Calculated properties

clinopyroxene CaFeGe2O6
functional: r²SCAN+U shifted to the HSE06 gap
refractive index at 589 nm at 20° to the c axis: 1.87
refractive index n_b at 589 nm: 1.88
refractive index at 589 nm in a direction 34° from the a axis: 1.94

Mn2(TeO3)Br2 (space group P21/m, No. 11)
functional: r²SCAN+U+rVV10
Te 5p orbital occupancy per atom: 1.9
centre of gravity of the occupied Te 5p states with respect to the top of the valence band: -5.01 eV
Br 4p orbital occupancy per atom: 5.6
centre of gravity of the occupied Br 4p states with respect to the top of the valence band: -2.22 eV

TiRuOsGe (space group F-43m)
functional: r²SCAN
ΔE_hull: 0.0 meV per atom
crystal binding energy relative to isolated atoms: 6.35 eV atom⁻¹
crystal density: 12.27 g/cc
E_form (SOC): -0.585 eV atom⁻¹

ScFe5Ga7 (space group Imm2, No. 44)
functional: r²SCAN
mean atoms-in-molecules (AIM) charge on Sc: 1.54 e
mean atoms-in-molecules (AIM) charge on Fe: -0.09 e
mean atoms-in-molecules (AIM) charge on Ga: -0.16 e

Cs2Th(AsO4)2 (space group I41/amd)
functional: r²SCAN
modulus of the thorium nuclear quadrupole coupling e²Qq/h: 547 MHz
maximum thorium nuclear quadrupole resonance (NQR) frequency: 164 MHz
EFG tensor eigenvalue V_zz for As: 1.89 ×10²¹ V/m²
asymmetry parameter of the electric field gradient at As: 0.97
modulus of the arsenic nuclear quadrupole coupling e²Qq/h: 14.2 MHz
maximum arsenic nuclear quadrupole resonance (NQR) frequency: 8.13 MHz

BaLa4Ag5 (space group P4/mmm, No. 123)
functional: r²SCAN
ρλ figure of merit along the worst transport axis: 28.2 ×10⁻¹⁶ Ω m²

La2NiPt3Sb4 (space group P-4m2, No. 115)
functional: HSE
calculated E_g^SOC: 0.00 eV

MnOF (space group P41212)
functional: r²SCAN+U
ΔE_hull: 17 meV per atom
crystal density: 4.62 g/cc

Ca2YBiO6 (space group R3, No. 146)
functional: r²SCAN
conduction-band effective mass parallel to the ab plane: 0.80 m_e
electron effective mass m_e* along the c direction: 0.75 m_e

RbScSe2 (space group P63/mmc, No. 194)
functional: HSE
calculated band gap: 2.3 eV

KZn2AcF8 (space group I-4, No. 82)
functional: r²SCAN
calculated band gap: 5.9 eV

Ca2Zn2In3 (space group Cmcm, No. 63)
functional: r²SCAN
unscreened free-carrier plasma energy ħω_p: 3.81 eV
minimum unscreened plasma energy over polarizations: 2.82 eV
lowest plasmon energy ħω_pl: 11.33 eV
−Re(ε)/Im(ε) at a wavelength of 633 nm: 0.00
opaque-surface solar absorptance α_sol: 38 %
daylight transmission at 10 nm thickness: 18 %